Within r²SCAN on r²SCAN+rVV10 geometries, the reaction Si-N + NH3 → Si-NH2 + H-N of one molecule with one Si-N bond in a-Si3N4 (site-averaged over 3 representative bonds) (remark: barely checked against measurements; a learned potential made the glass; probably about 0.2 eV too low, to judge by coupled cluster on molecules; many such bonds gave no path; at some sites the attacked bond doesn't fully break; at some sites a higher saddle may lie on the way; at some sites it includes the molecule's move from another atom, where it may react more easily; at some sites the molecule is no longer intact at the start) is found to have an activation energy relative to the molecule's lowest-energy state next to the bond of 1.10 eV. Within RPBE//r²SCAN+rVV10, the reaction SiH3Cl(g) → SiH3* + Cl* (dissociative adsorption) at two neighbouring rebonded atoms at a step's foot (bare Si and bare Si) on stepped silicon (001)-(2×1) surface, rebonded SB edge structure, all other surface sites capped by H (4.73 nm² slab cell) (remark: r2SCAN+rVV10 missed its lab check on barriers) is found to have a surface reaction barrier from the adsorbed reactant, E_act of 0.18 eV, a ΔETS with reactants at infinite separation as reference of 0.34 eV, a ΔE‡_rev of 2.40 eV and an overall energy barrier (largest rise from any state to a later one) of 0.34 eV. The etch step (*O)2SiF2 + HF(g) → (*O)SiF3 + *OH (HF breaking the Si-O back bond) on OH-terminated a-SiO2, 4.1 OH/nm² (Si site with initial d(Si–F) = 1.58, 1.58 Å and d(Si–O) = 1.59, 1.61 Å, 1.45 nm² supercell) was studied in r²SCAN+rVV10 (remark: this method missed its lab check on barriers; one patch of a glass that a learned potential made; one site of one small amorphous model; the surface is metastable, as it has a lower form), where its forward activation barrier starting from the adsorbed reactant equals 0.81 eV, its saddle-point energy relative to the separated reactants equals 0.42 eV, its activation barrier in the reverse direction equals 0.75 eV and its overall barrier (largest rise from any state to a later one) equals 0.81 eV. Within RPBE//r²SCAN+rVV10, the etch step *Hf + *OH + HF(g) + HF(g) → *Hf-F + HF(g) + H2O(g) (HF turning OH into H2O, with a second HF as the proton's relay) on hydroxylated monoclinic HfO2(-111), with 2.3 terminal OH, 2.3 bridging OH and 2.3 H2O per nm² (1.31 nm² cell) (remark: not checked against measurements; a barrierless path may exist; a higher saddle may lie on the way; a lower path may exist; the saddle covers only a later part of the step) is found to have an energy barrier from the start of the reaction path of 0.05 eV and a saddle-point energy relative to the separated reactants of -1.42 eV. Within optB88-vdW//r²SCAN+rVV10, the reaction O-H* + SiMe3(NMe2) → O-SiMe3* + HNMe2 (SiMe3(NMe2) = (dimethylamino)trimethylsilane) on Si0.5Ge0.5(100), with OH on each dimer's Si and H on its Ge, on alternate sides of the row (1.22 nm² cell) (remark: r2SCAN+rVV10 missed its lab check on barriers; one random arrangement of the alloy) is found to have an ETS − EIS, with the adsorbed state as initial state (IS) of 0.46 eV and a ΔE‡ relative to the separated reactants of -0.53 eV. The reaction HfCp2Cl2 → C10H9Cl2Hf* + H* (by C-H scission; HfCp2Cl2 = dichlorobis(cyclopentadienyl)hafnium) on bare Ru(0001) (1.01 nm² cell) was studied in optB88-vdW//r²SCAN+rVV10 (remark: r2SCAN+rVV10 missed its lab check on barriers; a higher saddle may lie on the way; a lower path may exist; other bonds change too), where its ETS − EIS, with the adsorbed state as initial state (IS) equals 0.22 eV, its ΔE‡ relative to the separated reactants equals -1.38 eV and its largest on-path barrier, referenced to a local minimum along the path equals 0.21 eV. Within r²SCAN+rVV10, the reaction HfCp2Me2 → Hf(C5H5)2Me* + Me* (with one of the surface's OH pulled off it and onto the Hf in the product's settled form, so that the unit has no bond to the surface; HfCp2Me2 = bis(cyclopentadienyl)dimethylhafnium) on Cu2O(100) model of the Cu native oxide, with 5.6 bridging OH sites per nm² (lateral cell area: 1.43 nm²) (remark: this method missed its lab check on barriers) is found to have an ETS − EIS, with the adsorbed state as initial state (IS) of 0.82 eV and a ΔE‡ relative to the separated reactants of -0.16 eV. The reaction Mo(NtBu)2(NMe2)2 → Mo(NtBu)2(NMe2)* + NMe2* (Mo(NtBu)2(NMe2)2 = bis(tert-butylimido)bis(dimethylamido)molybdenum) on bare (111) face of copper (lateral cell area: 1.48 nm²) was studied in r²SCAN+rVV10 (remark: this method missed its lab check on barriers), where its ETS − EIS, with the adsorbed state as initial state (IS) equals 0.83 eV and its ΔE‡ relative to the separated reactants equals -1.14 eV. Within HSE06-D3(BJ)//r²SCAN+rVV10, the reaction O-H* + Ru(tmm)(CO)3 → O-Ru(CO)3(tmm·H)* (Ru(tmm)(CO)3 = tricarbonyl(trimethylenemethane)ruthenium) on 4H-SiC(0001) surface with one OH group bonded to each topmost Si (lateral cell area: 0.98 nm²) (remark: r2SCAN+rVV10 missed its lab check on barriers; on the hexagonally stacked one of this polytype's two terraces) is found to have an ETS − EIS, with the adsorbed state as initial state (IS) of 2.00 eV and a ΔE‡ relative to the separated reactants of 1.50 eV. The reaction NH3(g) → NH2* + H* (dissociative adsorption) at two bonded surface atoms (bare Ge and bare Ge) on H-covered Ge(110) surface, apart from the reacting sites (1.36 nm² slab cell) was studied in rev-vdW-DF2//r²SCAN+rVV10 (remark: r2SCAN+rVV10 missed its lab check on barriers), where its surface reaction barrier from the adsorbed reactant, E_act equals 1.58 eV, its ΔETS with reactants at infinite separation as reference equals 0.55 eV and its ΔE‡_rev equals 1.35 eV. The reaction C5H13O3Si* + H2 → C5H14O3Si + H* at a full inhibitor layer of trimethoxy(propyl)silane (bound by Si(nPr)(OMe)3 + H* → SiC5H13O2* + CH4O; 2.0 per nm²) on amorphous TiO2 film surface with an areal OH density of 4.1/nm² (lateral cell area: 1.46 nm²) was studied in r²SCAN+rVV10 (remark: this method missed its lab check on layers' densities and losses; one patch of a glass that a learned potential made), where its ETS − EIS, with the adsorbed state as initial state (IS) equals 1.90 eV, its ΔE‡ relative to the separated reactants equals 1.79 eV, its ΔE_rxn (separated reactants → adsorbed products) equals 1.61 eV, its ΔE, separated reactants → separated products equals 2.79 eV and its ΔE_des (gaseous product) equals 1.18 eV. The reaction O-H* + HfCp(OMe)3 → O-Hf(OMe)3* + CpH (HfCp(OMe)3 = (cyclopentadienyl)trimethoxohafnium) on amorphous MoO3 with 4.1 OH per nm² (a model of molybdenum's native oxide) (1.46 nm² cell) was studied in optB88-vdW//r²SCAN+rVV10 (remark: r2SCAN+rVV10 missed its lab check on barriers; includes a rearrangement of the surface; one patch of a glass that a learned potential made), where its ETS − EIS, with the adsorbed state as initial state (IS) equals 0.96 eV. Within optB88-vdW//r²SCAN+rVV10, the reaction MoCl5 → MoCl4* + Cl* on bare TiN(100) (1.16 nm² cell) (remark: r2SCAN+rVV10 missed its lab check on barriers) is found to have an ETS − EIS, with the adsorbed state as initial state (IS) of 0.83 eV and a ΔE‡ relative to the separated reactants of -5.07 eV. The reaction Si-O + NH3 → Si-NH2 + H-O of one molecule with one Si-O bond in organosilicate glass (SiCOH) with one methyl group to each Si (modelled as Si22C22O33H66) (at the bond with the lowest transition state found) was studied in r²SCAN+rVV10 (remark: barely checked against measurements; the glass is a bond-switching model; probably about 0.2 eV too low, to judge by coupled cluster on molecules), where its activation energy relative to the molecule's lowest-energy state next to the bond equals 1.20 eV. Within RPBE//r²SCAN+rVV10, the etch step *AlH + *H → AlH2(g) (the Al is an adatom, and takes H from the terrace) on Al(111) with 0.9 H per nm² on its terrace (1.10 nm² cell) (remark: not checked against measurements; the saddle may be that of another motion) is found to have an energy barrier from the start of the reaction path of 0.09 eV and a reverse activation energy from the adsorbed products of 0.55 eV. The reaction OctSH → C8H17S* + H* (by C-H scission; OctSH = 1-octanethiol) on bare (110) face of tungsten (lateral cell area: 1.48 nm²) was studied in RPBE//r²SCAN+rVV10 (remark: r2SCAN+rVV10 missed its lab check on barriers; crowded by its periodic images), where its ETS − EIS, with the adsorbed state as initial state (IS) equals 1.11 eV and its ΔE‡ relative to the separated reactants equals 0.80 eV. Within rev-vdW-DF2//r²SCAN+rVV10, the reaction O-AlMe2* + O3 → O-AlMe(CH2-OOOH)* (oxidant's insertion; following O-H* + AlMe3 → O-AlMe2* + CH4; the grafted Al is bonded to one O and one OH of the surface) on α-phase Al2O3(0001) surface after hydroxylation, with an areal density of bridging OH of 15.3 nm⁻² (1.37 nm² slab cell) (remark: not checked against measurements; a higher saddle may lie on the way; an electron probably moves on adsorption; its electronic state is in doubt; one determinant describes ozone poorly; the surface has already gained unpaired spins) is found to have a surface reaction barrier from the adsorbed reactant, E_act of 0.97 eV and an overall energy barrier (largest rise from any state to a later one) of 1.05 eV. The reaction C6H5* + H2 → C6H6 + H* at a full inhibitor layer of benzenethiol (bound by PhSH → C6H5* + S* + ½ H2; 2.0 per nm²) on bare (110) face of molybdenum (lateral cell area: 1.54 nm²) was studied in RPBE//r²SCAN+rVV10 (remark: r2SCAN+rVV10 missed its lab check on layers' densities and losses; a lower path may exist; the saddle may be that of another motion), where its ETS − EIS, with the adsorbed state as initial state (IS) equals 0.43 eV, its ΔE‡ relative to the separated reactants equals 0.48 eV and its largest on-path barrier, referenced to a local minimum along the path equals 0.70 eV. The etch step *ReBr2 + *Br → ReBr3(g) (the Re is an adatom, and takes Br from the terrace) on Re(0001) with a terrace Br density of 1.0 per nm² (lateral cell area of 1.05 nm²) was studied in rev-vdW-DF2//r²SCAN+rVV10 (remark: not checked against measurements), where its ETS − E_intermediate equals 1.30 eV and its Ea,rev (from an intermediate) equals 0.26 eV. Within ωB97M-V//r²SCAN+rVV10, the reaction MoOCl4* + H2 → MoHCl4(OH)* on OH-terminated amorphous Ta2O5 (4.7 groups/nm²) after MoCl5 chemisorption to give MoCl4* and Cl* (optimized product with one O lost from the surface to Mo) (lateral cell area: 1.27 nm²) (remark: not checked against measurements; a higher saddle may lie on the way; one patch of a glass that a learned potential made; the precursor's own reaction is doubtful; the reference surface relaxed to a lower form; the slab has a lower form) is found to have an ETS − EIS, with the adsorbed state as initial state (IS) of 2.12 eV and a ΔE‡ relative to the separated reactants of 2.00 eV. Within optB88-vdW//r²SCAN+rVV10, the reaction C4H9O2* + H2 → C4H10O2 + H* at a full inhibitor layer of butanal (bound by butanal + H* → C4H9O*; 3.0 per nm²) on hydroxylated m-ZrO2(-111) with 4.5 bridging OH/nm² (lateral cell area: 1.33 nm²) (remark: r2SCAN+rVV10 missed its lab check on layers' densities and losses; the reference surface relaxed to a lower form) is found to have an ETS − EIS, with the adsorbed state as initial state (IS) of 1.38 eV, a ΔE‡ relative to the separated reactants of 1.24 eV, a ΔE_rxn (separated reactants → adsorbed products) of 1.09 eV, a ΔE, separated reactants → separated products of 2.79 eV and a ΔE_des (gaseous product) of 1.69 eV. Within r²SCAN+rVV10, the reaction Si-C + H2 → Si-H + H-C of one molecule with one Si-C bond in amorphous SiBCN (hydrogen content 8 at.%, cell composition Si28B24N54C8H10) (one 1.82 Å bond picked for low TS energy, with 3 N and 1 C on the attacked Si and 1 B and 2 Si on the leaving C, whose other bonds make 106° and 133° with the reacting bond) (remark: barely checked against measurements; the glass is a bond-switching model; other bonds change too; this glass's gap and easiest reactions may be those of defects; probably about 0.2 eV too low, to judge by coupled cluster on molecules; the attacked bond doesn't fully break) is found to have an activation energy relative to the molecule's lowest-energy state next to the bond of 1.53 eV. Within RPBE//r²SCAN+rVV10, the reaction aniline → C6H6N* + H* (by C-H scission) on bare (110) face of tantalum (lateral cell area: 1.23 nm²) (remark: r2SCAN+rVV10 missed its lab check on barriers) is found to have an ETS − EIS, with the adsorbed state as initial state (IS) of 0.44 eV and a ΔE‡ relative to the separated reactants of -0.90 eV. The reaction (O)2Sn(NMe2)2* + H2O → (O)2Sn(NMe2)(OH)* + HNMe2 (co-reactant's ligand exchange; following O-H* + Sn(NMe2)4 → O-Sn(NMe2)3* + HNMe2 and then O-H* + O-Sn(NMe2)3* → (O)2Sn(NMe2)2* + HNMe2; the grafted Sn is bonded to two O of the surface) on hydroxylated rutile SnO2(110), with 4.7 terminal OH and 4.7 bridging OH per nm² (1.29 nm² cell) was studied in ωB97M-V//r²SCAN+rVV10 (remark: r2SCAN+rVV10 missed its lab check on barriers; a lower path may exist; sensitive to the slab's thickness; the starting fragment isn't quite the equation's), where its surface reaction barrier from the adsorbed reactant, E_act equals 0.68 eV, its ΔETS with reactants at infinite separation as reference equals -0.07 eV, its reverse activation energy from the adsorbed products equals 0.99 eV and its overall reaction barrier, maximum energy rise from any state to a subsequent state, including product desorption equals 0.99 eV. Within HSE06-D3(BJ)//r²SCAN+rVV10, the reaction SiH4(g) + H* → SiH3* + H2(g) (exchange with a surface group; the molecule's H atom bonds to the surface group's H atom, and the rest of the molecule stays on the surface) at a surface P atom on H-covered GaP(001), 2×2 reconstructed (one hydrogen bonded to each dimer, in-plane cell area 1.18 nm²) (remark: not checked against measurements) is found to have a surface reaction barrier from the adsorbed reactant, E_act of 1.43 eV, a ΔETS with reactants at infinite separation as reference of 1.06 eV, a reverse activation energy from the adsorbed products of 0.80 eV and an overall reaction barrier, maximum energy rise from any state to a subsequent state, including product desorption of 1.43 eV.